| formula | symmetry | method | remark | result |
|---|---|---|---|---|
| UCo2 | Fd-3m, cubic | DFT (r2SCAN) | - | per-atom electron population of the occupied U(6d) states 3.2; EF-referenced center of mass of the occupied U 6d partial DOS -3.30 eV; per-atom electron population of the occupied U(5f) states 3.0; EF-referenced center of mass of the occupied U 5f partial DOS -1.40 eV; per-atom electron population of the occupied Co(3d) states 7.8; EF-referenced center of mass of the occupied Co 3d partial DOS -2.22 eV |
| NbFeRuZn | I-4m2 | DFT (r2SCAN) | - | maximum spin moment within an atomic sphere 2.70 μ_B |
| roubaultite (Cu2U3O8(CO3)2(OH)2·4H2O) | - | r²SCAN+U+rVV10 | - | mean atomic spin moment of copper including its induced spin density 1 μ_B |
| Ti2MnCoPt2Al2 | P-4m2, tetragonal | DFT (r2SCAN) | - | density of electronic states at εF 0.15 per eV per atom |
| K3ReClF6 | P4/mbm | DFT (r2SCAN) | - | per-atom electron population of the occupied K(3p) states 6.0; occupied K 3p band center relative to the valence band maximum -12.82 eV; per-atom electron population of the occupied Re(5d) states 4.4; occupied Re 5d band center relative to the valence band maximum -3.45 eV; per-atom electron population of the occupied Cl(3p) states 5.8; occupied Cl 3p band center relative to the valence band maximum -2.35 eV |
| HfNiCuIn | F-43m | DFT (r2SCAN) | - | calculated band gap including spin-orbit coupling 0.00 eV |
| AgCo5Se8 | Cm, monoclinic | DFT (r2SCAN) | - | mean Ag Bader volume 24.7 Å^3; mean Co Bader volume 10.4 Å^3; mean Se Bader volume 22.3 Å^3 |
| BiInS3 | Pnma, orthorhombic | r²SCAN+rVV10 | - | shear modulus 20.3 GPa; Young's modulus 52.6 GPa; Poisson's ratio 0.30; density 5.84 g/cm³; bulk modulus under hydrostatic loading 43.1 GPa; universal anisotropy index (5G_V/GR + KV/KR − 6) 0.69 |
| RhPt2Zn5 | I4/mmm, tetragonal | DFT (r2SCAN) | - | real dielectric function ε1(633 nm) -7.5; ε2 at 633 nm 15 |
| Ca5Nb4O15 | P-3m1, trigonal | r²SCAN shifted to the HSE06 gap | - | long-wavelength refractive index 2.11; ε_inf 4.47; refractive index at 589 nm 2.17; double refraction at long wavelengths 0.083; birefringence at 589 nm 0.091; Abbe value 26 |
| HfZr5Rh6 | C2/m, monoclinic | DFT (r2SCAN) | - | ε″ (interband, 3 eV) 16; ε″ (interband, 5 eV) 15 |
| LaNiAuGa2 | P4/nmm, tetragonal | DFT (r2SCAN) | - | V/N 19.0 Å^3/atom |
| TaVF6 | R-3m, rhombohedral | r²SCAN+U | - | electron mass m* in the basal (ab) plane 3.2 m_0; electron effective mass along c 3.5 m_0 |
| TiSb | P213, cubic | DFT (r2SCAN) | metallic, and in good metals electrons carry most of the heat | B/G ratio 1.91; longitudinal speed of sound 5.12 km/s; transverse elastic wave velocity vt 2.84 km/s; mean acoustic wave velocity 3.17 km/s; characteristic Debye temperature Θ 349 K; minimum lattice thermal conductivity 0.83 W m⁻¹ K⁻¹ |
| K3CaIrO6 | R-3c | DFT (r2SCAN) | - | saturation magnetization 0.13 T; spin polarization ratio at the Fermi level 100 % |
| Bi(SO4)F | Pnma, orthorhombic | DFT (r2SCAN) | - | ΔEf -1.68 eV atom⁻¹ |
| VCrMn2 | P4/mmm, tetragonal | DFT (r2SCAN) | - | saturation magnetization 0.21 T; spin polarization ratio at the Fermi level 95 % |
| Mn2GaS4 | Fd-3m, cubic | DFT (r2SCAN) | - | density of electronic states at εF 0.33 per eV per atom |
| CrPSe2S2 | C2/m | r²SCAN+rVV10 | - | mh* (DOS) 3.3 m_0; valence-band effective DOS at 300 K 1.5e+20 cm⁻³; VB1–VB2 splitting in the spin channel of the VBM 0.06 eV |
| AgBSe2 | Cc, monoclinic | r²SCAN shifted to the HSE06 gap | - | long-wavelength refractive index 2.53; ε_inf 6.40; refractive index at 589 nm 2.84; double refraction at long wavelengths 0.510; birefringence at 589 nm 0.790; optical absorption edge at 1 μm⁻¹ (direct transitions only) 2.44 eV |
| Ti2MnCo3 | Cmmm | DFT (r2SCAN) | - | C44 114 GPa; C55 115 GPa; C66 86.3 GPa |
| TiRhPtIn | I-4m2, tetragonal | DFT (r2SCAN) | - | ΔEf -0.79 eV atom⁻¹ |
| ZnThN2 | R-3m, rhombohedral | DFT (r2SCAN) | - | E_hull 0.0 meV/atom; cohesive energy 5.37 eV atom⁻¹; density 7.41 g/cm³; spin-orbit-corrected formation energy per atom -1.126 eV atom⁻¹ |
| Cs2MnCl2F2 | I4/mmm, tetragonal | r²SCAN+U+rVV10 | - | E_hull 65 meV/atom; density 4.13 g/cm³ |
| Rb2PbHfS4 | C2/c | r²SCAN+rVV10 | - | principal EFG component Vzz at the Hf site 2.65 ×10²¹ V/m²; Hf-site field-gradient asymmetry parameter 0.22; magnitude of the Hf quadrupole coupling constant 216 MHz; highest-frequency Hf NQR line 46.1 MHz |
| ZrTiCo2Sb2 | Pm | hybrid DFT (HSE06) | - | calculated smallest direct band-gap energy Eg,dir 1.45 eV; calculated band gap including spin-orbit coupling 1.44 eV; calculated SOC-corrected minimum direct gap 1.44 eV |
| Ba4Zr3TiO12 | I4mm, tetragonal | DFT (r2SCAN) | - | electron mass m* in the basal (ab) plane 0.67 m_0; electron effective mass along c 1.7 m_0 |
| Mg3Pd12Au | P4/mmm, tetragonal | DFT (r2SCAN) | - | ΔEf -0.37 eV atom⁻¹ |
| KCa2MnCl8 | P2/m | hybrid DFT (HSE06) | - | calculated band gap 2.10 eV |
| SiHTe | C2/m, monoclinic | r²SCAN+rVV10 | - | hole band mass in a direction inclined at 2° to [001] 0.54 m_0; hole effective mass mh* at 2° from the (100) normal 1.0 m_0; mh* (∥ b) 2.1 m_0 |
| V4P3 | Cmcm, orthorhombic | DFT (r2SCAN) | - | C44 105 GPa; C55 130 GPa; C66 137 GPa |
| TlF3 | Pnma, orthorhombic | DFT (r2SCAN) | - | per-atom electron population of the occupied Tl(6s) states 0.6; occupied Tl 6s band center relative to the valence band maximum -4.43 eV; per-atom electron population of the occupied Tl(6p) states 0.5; occupied Tl 6p band center relative to the valence band maximum -2.34 eV; per-atom electron population of the occupied F(2p) states 5.6; occupied F 2p band center relative to the valence band maximum -1.28 eV |